Task: estimate the PET-MAD-S 1.6 (machine-learned potential) result for ordered Cd0.4Hg0.6S0.4Se0.6 (Cm).
Answer: isotropic aggregate VS 1.433 km/s and elastic Debye temperature θD 158.7 K

Task: estimate the r²SCAN result for a barium atom occupying a strontium lattice site in Pt7CaSr2Si2 (C2/m) (1 in 6).
Answer: density of electronic states g(E) within roughly 0.4 eV on either side of the Fermi level 0.335 states/eV per atom

Task: estimate the AM05 result for a neutral Ni vacancy (site 2 of 3) in CoNi7 (P-6m2) (24-atom cell).
Answer: density of electronic states g(E) within roughly 0.4 eV on either side of the Fermi level 1.520 states/eV per atom, spin polarisation near the Fermi level -69.21 %, net spin magnetization integrated over the cell 18.02 μB and largest atomic spin magnetic moment 1.783 μB

Task: estimate the HSE06+D3 result for a nanosheet of MoSSe (Pnnm) (2 layers).
Answer: calculated minimum vertical band gap 2.127 eV

Task: estimate the HSE06 result for AlRu4Ti3 (I4/mmm) (remark: doubtful: it includes the strain energy of another functional's geometry).
Answer: heat of formation -1.04 eV/atom

Task: estimate the r²SCAN result for Zn3Be3Si5GeAs12 (P1).
Answer: heat of formation -0.27 eV/atom

Task: estimate the r²SCAN+SOC result for a neutral calcium vacancy (12-fold site) in RuLa2Ca2 (P4/mmm) (30-atom cell, from the pure elements) (remark: doubtful: it includes the strain energy of another functional's geometry).
Answer: ΔEf 0.87 eV

Q: What does r²SCAN+D3(BJ)-ATM give for a copper atom occupying an iridium lattice site in IrO2 (P4_2/mnm) (1 in 16)?
A: The ΔE_sub is 1.02 eV.